First-principles data

Compound	System	Theory	Remark	Reaction energy (from the separated reactants to the adsorbed products) [eV]	Reaction energy (from the separated reactants to the separated products) [eV]
amorphous HfO2 film surface with an areal OH density of 6.7/nm²	reaction O-[C3H9Si]* + LaCp3 → O-La(C5H5)2* + [C3H9Si]C5H5 (LaCp3 = tris(cyclopentadienyl)lanthanum) at a full inhibitor layer of (dimethylamino)trimethylsilane (bound by SiMe3(NMe2) + H* → SiC3H9* + C2H7N; 2.5 per nm²), less one molecule per cell,, 1.19 nm² supercell	ωB97M-V//r2SCAN+rVV10	not checked against measurements; one patch of a glass that a learned potential made	-0.42	0.17